HSE06 gives N on O's site near the interface of amorphous SiO2 on amorphous InGaZnO4 (2.5 Å into the amorphous InGaZnO4 from interface 1, at a site bonded to 1 Ga + 1 In + 1 Zn) (remark: one site in one model; a metastable level; the glass itself may hold the carrier; this method missed its lab check) a Fermi level above the amorphous InGaZnO₄ VBM at which charge states 0 and -1 have equal formation energy of 1.70 eV, an energy from the 0/-1 transition level up to the amorphous InGaZnO₄ CBM of 0.93 eV, a Fermi level above the amorphous SiO₂ VBM at which charge states 0 and -1 have equal formation energy of 2.07 eV and an energy from the 0/-1 transition level up to the amorphous SiO₂ CBM of 5.40 eV.

HISS predicts that N on O's site with added H near the interface of amorphous Al2O3 on amorphous InGaZnO4 (6.6 Å into the amorphous InGaZnO4 from interface 2) (remark: one site in one model; a metastable level in HSE06; the passivant doesn't stay bonded at the defect; includes a wider rearrangement of the stack; the same calculation in HSE06 missed its lab check) has a Fermi level above the amorphous InGaZnO₄ VBM at which charge states +1 and 0 have equal formation energy of 1.48 eV.